Computed values

- cubic MgTaCo2 (space group Fm-3m, no. 225): r2SCAN colour CIELAB (L*) 78, colour CIELAB (a*) 0.00, colour CIELAB (b*) -3, colour CIELAB (C*) 3